Computed values

crystal, symmetry, case, method, remark, result
Cd5Zn3S7Te, Cm, "neutral O interstitial, 32-atom cell, from the pure elements", DFT-HSE06, doubtful: it includes the strain energy of another functional's geometry, energy of formation -0.21 eV
La2Y4Sn3O2, I4/mmm, "neutral O vacancy, 33-atom cell, from the pure elements", DFT-HSE06, doubtful: it includes the strain energy of another functional's geometry, energy of formation 6.49 eV
Sc6GeS5, C2/m, "boron-for-sulfur substitution (site 3 of 3), substituted fraction x = 1/20", r²SCAN+rVV10, doubtful, substitution energy E_sub 2.78 eV
NiAu, P4/nmm, "(001) surface, 20.8 Å film", DFT-HSE06, -, theoretical bandgap 0.00 eV
YGeS, P4/nmm, "(101) surface, 17.2 Å slab", DFT (LDA), -, WF 4.42 eV
YCu4P2, P4_2/mnm, "neutral vacant yttrium site, 28-atom supercell, elemental reference states", PET-OMAD-S (machine-learned potential), -, energy of formation 3.86 eV
sanmartinite (ZnWO4), -, "tin-for-tungsten substitution, substituted fraction x = 1/4", DFT-HSE06, -, cell length a 4.693 Å; lattice parameter b 5.770 Å; c-axis length 5.034 Å; average of the 6 shortest interatomic distances from the doping site 2.054 Å; volumetric strain based on volume per atom 2.863 %
SrGa2O4, Fd-3m, -, DFT-HSE06, -, bulk elastic modulus 155 GPa
Mg5PdAl, P4/mmm, "tin-for-magnesium substitution (14-fold site), substituted fraction x = 1/20", r²SCAN+rVV10, -, substitution energy E_sub 0.14 eV
Ti4Rh5Al, P4/mmm, "(101) surface, 5.7 Å slab", DFT-HSE06, -, density of states N(E) averaged over approximately E_F ± 0.2 eV 0.573 states/eV per atom
W3ReSSe7, Pm, "nitrogen-for-selenium substitution (site 5 of 7), 14.3% N substitution", DFT-HSE06, -, net spin magnetization integrated over the cell 0.133 μ_B; highest spin magnetic moment among all atomic sites 0.095 μ_B
Hf2TiSe4Te2, C2/m, "sheet, 1 layer", r²SCAN+D3(BJ), -, formation energy from the elements -1.17 eV/atom
InAlAsSb, Pmmn, "neutral aluminum on the antimony site, 32-atom supercell, elemental reference states", DFT (LDA), doubtful: it includes the strain energy of another functional's geometry, energy of formation 0.30 eV
Y3Ni2CuAl3, -, "film, in (10-10) orientation,, film thickness ~12 Å, plane indexed on the ordered lattice, La replacing the outermost Y atoms", DFT-HSE06, -, theoretical bandgap 0.00 eV
MoNi2Si3, Pmc2_1, "neutral vacant nickel site (next to 3 Mo, 2 Ni and 5 Si), 24-atom supercell, elemental reference states", vdW-DF-cx, doubtful: it includes the strain energy of another functional's geometry, energy of formation 2.07 eV
CdHgS2, I-42d, "(110) surface, 6.2 Å slab", DFT-r2SCAN, doubtful: this method may have relaxed the cell to another structure than the given one, VBM depth below vacuum 5.99 eV